Computed values

| crystal | space group | theory | remark | enthalpy of mixing ΔH_mix from the I-42m end members Cu2CdSnTe4 and Cu2CdSnS4 [meV atom⁻¹] |
|---|---|---|---|---|
| Cu2CdSnTeS3 | Cm | WC | doubtful: it includes the strain energy of another functional's geometry | 24.10 |